{"formula": "molybdenum diselenide", "case": "two-dimensional crystal", "xc": "DFT-PBE", "ionization potential [eV]": 5.3}
{"formula": "MgAl3B8", "sg": "P6/mmm", "case": "neutral Mg vacancy, 48-atom cell", "xc": "DFT-PBE", "mean outward shift of the defect site's first shell of neighbours [Å]": 0.006, "largest shift of a host atom [Å]": 0.048}
{"formula": "VMoPt4", "sg": "C2/m", "xc": "DFT-PBE", "volume [Å³ per atom]": 15}
{"formula": "rhombohedral ZnIn2S4", "sg": "R3m", "case": "sheet, 2 layers", "xc": "r2SCAN+D3(BJ)", "remark": "doubtful", "work function [eV]": 7.2}
{"formula": "tetragonal ordered KBr₀.₅I₀.₅", "sg": "P4/mmm", "case": "(110)-oriented surface, 11.9 Å thin film", "xc": "PET-OMAD-S+D3(BJ) (machine-learned potential)", "surface energy [J/m²]": 0.3}
{"formula": "hexagonal MoVN₂", "sg": "P6₃/mmc", "case": "neutral vanadium-site vacancy (v_V), cell size N_atoms = 32", "xc": "DFT-PBE", "remark": "doubtful", "net spin moment of the cell [μB]": 2.039}
{"formula": "SnMoSe4", "sg": "P21/m", "xc": "r2SCAN+rVV10", "density of states within about 0.4 eV of the Fermi level [states/eV per atom]": 0.277}
{"formula": "trigonal Zr₂Hf₃S₃Se₇", "sg": "P3m1", "xc": "r2SCAN+D3(BJ)", "computed widest gap near the Fermi level [eV]": 0.553, "computed gap between filled and empty levels [eV]": 0.553}
{"formula": "cubic CoMoSi", "sg": "F4̄3m", "case": "(110)-oriented surface, 5.9 Å thin film", "xc": "DFT-PBE", "surface energy [J/m²]": 2.0}
{"formula": "alpha-gallium(III) oxide", "case": "neutral Ga-site vacancy (VGa), cell size N_atoms = 40", "xc": "BLYP+D3", "net spin moment of the cell [μB]": 3, "largest spin moment on one atom [μB]": 0.406}
{"formula": "monoclinic ZrHf₃S₅Se₃", "sg": "Cm", "case": "Hf-site vanadium (next to 4 S and 2 Se), 1 of 6 replaced", "xc": "r2SCAN+D3(BJ)", "lattice constant a [Å]": 24.84, "lattice constant b [Å]": 3.646, "lattice constant c [Å]": 6.324, "mean distance from the doped site to its 6 nearest neighbours [Å]": 2.488, "change in volume per atom [%]": -2.164}
{"formula": "tetragonal ZnCdSi₂Bi₄", "sg": "I4̄", "xc": "PBE+D3(BJ)", "remark": "doubtful: it includes the strain energy of another functional's geometry", "energy of formation [eV per atom]": 0.3}
{"formula": "tetragonal HfSrSb₂Te₂", "sg": "P4mm", "case": "neutral Te on the Sb site (TeSb), cell size N_atoms = 24", "xc": "DFT (r2SCAN)", "mean outward shift of the defect site's first shell of neighbours [Å]": 0.043, "largest shift of a host atom [Å]": 0.075}
{"formula": "tetragonal Pd₂SrGe₂", "sg": "I4/mmm", "case": "neutral Pd-site vacancy (VPd), cell size N_atoms = 25", "xc": "DFT-PBEsol", "mean outward shift of the defect site's first shell of neighbours [Å]": -0.128, "largest shift of a host atom [Å]": 0.159}
{"formula": "tetragonal strontium diazenide", "sg": "I4/mmm", "case": "neutral H interstitial (Hᵢ), 24-site supercell, μ_N at the N-rich limit", "xc": "DFT-PBEsol", "remark": "doubtful: it includes the strain energy of another functional's geometry", "defect formation energy [eV]": 0.6}
{"formula": "Pd2GeSi", "sg": "Pmc21", "xc": "PET-MAD-S 1.6 (machine-learned potential)", "bulk modulus [GPa]": 133}
{"formula": "Mg4ZnO5", "case": "(100) film, about 13 Å thick ({211} on the underlying cubic axes)", "xc": "HSE06@PBE", "computed smallest direct gap [eV]": 1.776}
{"formula": "lonsdaleite (carbon)", "case": "(101̄0)-oriented surface, 17.4 Å layer with hydrogen surface passivation", "xc": "non-SCC DFTB+LJ (tight binding)", "computed smallest direct gap [eV]": 7.576, "lab value": "bulk C (diamond, Fd-3m): smallest direct gap 7.3 eV (Γ25'v to Γ15c)"}
{"formula": "hexagonal AlZr₄ScN₂", "sg": "P6̄m2", "xc": "DFT-PBEsol", "volume [Å³ per atom]": 17}
{"formula": "Ti2ZrTaGe4Si4", "sg": "C222", "xc": "optB88-vdW", "energy of formation [eV per atom]": -0.3}
{"formula": "rhombohedral ordered Ga₀.₅Al₀.₅N", "sg": "R3m", "case": "Ga-site Pb (PbGa), 1 of 7 replaced", "xc": "r2SCAN+D3(BJ)", "net spin moment of the cell [μB]": 0.926, "largest spin moment on one atom [μB]": 0.114}
{"formula": "MoGeSi", "sg": "I4mm", "xc": "DFT-PBE", "volume [Å³ per atom]": 14}
{"formula": "hexagonal Ag₃Ca₃AsP₂", "sg": "P6̄2m", "xc": "DFT-PBEsol", "bulk modulus [GPa]": 76}
{"formula": "ScSbSeTe₂", "case": "neutral Te on the Se site (TeSe) in a sheet, supercell size: 35 atoms, reference: pure elements", "xc": "DFT (r2SCAN)", "defect formation energy [eV]": 0.2}
{"formula": "rhombohedral ScGeBiTe₄", "sg": "R3m", "case": "two-dimensional crystal, 1 ML", "xc": "DFT (r2SCAN)", "computed smallest direct gap [eV]": 1.056}
{"formula": "orthorhombic SnCu₂Au", "sg": "Cmcm", "case": "(001)-oriented surface, 4.4 Å thin film", "xc": "DFT-PBEsol", "surface energy [J/m²]": 1.0}
{"formula": "tetragonal PbLi₂GeS₄", "sg": "I4̄2m", "case": "(100)-oriented surface, 9.7 Å thin film", "xc": "HSE06@PBE", "computed band gap [eV]": 2.7, "lab value": "bulk PbLi2GeS4 (tetragonal, I-42m): band gap 2.41 eV"}
{"formula": "WMoGeSi3", "sg": "Amm2", "xc": "DFT-PBEsol", "energy of formation [eV per atom]": -0.4}
{"formula": "FeSi-type ruthenium monosilicide", "case": "(001)-oriented surface, 4.7 Å thin film", "xc": "PET-MAD-S 1.6 (machine-learned potential)", "surface energy [J/m²]": 2.3}
{"formula": "FeB-type manganese monoboride", "case": "(001)-oriented surface, 8.2 Å thin film", "xc": "DFT-PBE", "mean distance to the nearest neighbour [Å]": 1.938, "distance between the film's outermost nuclei [Å]": 7.005, "shortest distance between two atoms [Å]": 1.698}
{"formula": "hexagonal MoTiN₂", "sg": "P6₃/mmc", "case": "(112̄0)-oriented surface, 5.7 Å thin film", "xc": "DFT-PBE", "mean distance to the nearest neighbour [Å]": 2.002, "distance between the film's outermost nuclei [Å]": 4.155, "shortest distance between two atoms [Å]": 1.951}
{"formula": "hexagonal AgLi₂P", "sg": "P6₃/mmc", "case": "(0001)-oriented surface, 15.3 Å thin film", "xc": "DFT-PBEsol", "surface energy [J/m²]": 0.5}